Computed values

Within MS1, intermetallic Ca$_{6}$Ir$_{6}$Al$_{2}$Ga (#71) is found to have an electronic density of states near the Fermi level (within about 0.4 eV) of 0.478 states/eV per atom.
A neutral Sc monovacancy (site 1 of 2) in scandium oxide Sc$_{6}$O$_{5}$ (#12) (supercell of 33 atoms) was studied in r2SCAN, where its avg. 1NN radial relaxation around the defect (+ outward, − inward) equals 0.102 angstrom and its largest displacement of a host atom equals 0.121 angstrom.
The (100) surface of Al6AsSb5 (C2) (19.3 Å film) was studied in mBEEF, where its IP equals 5.38 eV.
Within r²SCAN+D3(BJ), intermetallic ScInAl (#187) is found to have an electronic density of states near the Fermi level (within about 0.2 eV) of 0.381 states/eV per atom and an average electron speed at the Fermi level of 5.408 10⁵ m/s.